Compound; Space group; System; Method; Remark; Result
rhombohedral Sb2Te3; -; fluorine substitutional on tellurium (F_Te), site 3a, first shell 6 × Sb at 3.16 Å on average, in the dopant's best-case growth limit, with F at -3.35 eV and Te at -0.22 eV versus their elemental reference phases; r²SCAN+rVV10 with HSE06 band edges; "an unsure finite-size correction; not checked against measurements"; "formation energy at the VBM for charge state +1 1.03 eV; formation energy at the VBM for charge state -1 1.51 eV; energy of defect formation with the Fermi level at the gap centre 1.24 eV"
W; Im-3m; He trapped at a vacancy, He next to 14 W; PBEsol on rescaled r²SCAN geometries; not checked against measurements; "Eb of interstitial He to the vacancy (no ZPE, Eb > 0 for attraction) 4.63 eV; trapping energy of interstitial helium at the vacancy (positive if trapping is favourable, including r2SCAN zero-point energy) 4.63 eV"
Cu(111) surface carrying 27.3 adsorbed hydrogen atoms per nm², with no termination before adsorption; -; periodic surface cell, 0.66 nm² in area; r²SCAN+rVV10; a rebuilt layer, which a real surface needn't reach; broken back-bond count per simulation cell 16
interstitial carbon impurity at the [010]-axis (101) symmetric tilt boundary in θ-CuAl2; -; areal solute density 1.08 atoms/nm²; DFT (PBEsol); "not checked against measurements; a lower structure of the clean boundary exists"; minimum E_seg with respect to an equivalent bulk CuAl2 site (negative if bound) -0.63 eV